## Zr$_{6}$Ni$_{16}$Si$_{7}$ G-phase
DFT-r2SCAN results
lowest plasmon energy: 18.73 eV

## NiIr (C2/m)
DFT-r2SCAN results
Ir quadrupolar coupling magnitude: 122 MHz
highest ν$_{NQR}$(Ir): 67.1 MHz

## BaPd$_{4}$Pt (Cmmm)
DFT-r2SCAN results
zz component of the Pt electric-field-gradient tensor in its principal axis system: -10.7 ×10²¹ V/m²
asymmetry parameter η of the Pt EFG tensor: 0.90

## BaLa2PdO5 (P4/mbm), holes
HSE06 + spin-orbit coupling results
remark: The holes are so heavy that they may hop rather than move in bands, which the calculation assumes
peak τ-scaled power factor σS²/τ at 300 K: 24 ×10¹⁰ W/(m K² s)
peak τ-scaled power factor σS²/τ at 600 K: 29 ×10¹⁰ W/(m K² s)
peak τ-scaled power factor σS²/τ at 900 K: 28 ×10¹⁰ W/(m K² s)

## IrCuSn2 (P-3m1)
DFT-r2SCAN results
zz component of the Ir electric-field-gradient tensor in its principal axis system: -16.8 ×10²¹ V/m²
asymmetry parameter η of the Ir EFG tensor: 0.00
Ir quadrupolar coupling magnitude: 331 MHz
highest ν$_{NQR}$(Ir): 165 MHz

## LaCuAuSn$_{2}$ (P4/nmm)
DFT-r2SCAN results
zz component of the Cu electric-field-gradient tensor in its principal axis system: -0.02 ×10²¹ V/m²
zz component of the Au electric-field-gradient tensor in its principal axis system: -10.3 ×10²¹ V/m²

## ThOSe (P4/nmm), interstitial Th
r2SCAN with HSE06 band edges results
remark: further charges may be stable
(3+/2+) triple donor level below the conduction band: 0.19 eV

## NbCoIrZn (F-43m)
r2SCAN + spin-orbit coupling results
magnetocrystalline anisotropy constant: -0.44 MJ/m³
magnetic anisotropy energy (MAE): -0.16 meV per magnetic atom